First-principles data

orthorhombic strontium magnesium zinc fluoride (SrMgZn2F8) [Cmmm] by MACE-MPA-0 (machine-learned potential) -> average volume per atom 13.8 Å³ per atom
monoclinic Sb2SSeTe [Cm] by rVV10 -> average volume per atom 29.4 Å³ per atom
monoclinic Mg3Zn2SSe4 [C2] by LDA -> average volume per atom 23.8 Å³ per atom
orthorhombic CuZn3Ga intermetallic [Cmcm] by PBEsol -> average volume per atom 14.1 Å³ per atom
monoclinic zinc gallium sulfide (ZnGa2S4) [Cm] by rev-vdW-DF2 -> average volume per atom 20.2 Å³ per atom
trigonal ordered Cs0.5Na2.5As [P3m1] by PET-OMAD-S+D3(BJ) (machine-learned potential) -> average volume per atom 27.4 Å³ per atom
CsLiTeBr6 [P312] by r2SCAN-L -> average volume per atom 38.6 Å³ per atom
monoclinic gold silver sulfide (AuAgS4) [P2/c] by PBEsol (remark: doubtful: it relaxed to a cell whose proportions differ from the given one's by over 8%) -> average volume per atom 19.7 Å³ per atom
Pb8SeS5Te2 [Fmm2] by HSE06 -> average volume per atom 29.4 Å³ per atom
tetragonal Be2Zn3SSe4 [I-4m2] by r2SCAN -> average volume per atom 19.8 Å³ per atom
triclinic Al2Ga2Se4TeS [P1] by r2SCAN -> average volume per atom 28.2 Å³ per atom
monoclinic IrRuRh3Pt2 intermetallic [Cm] by HSE06 -> average volume per atom 14.0 Å³ per atom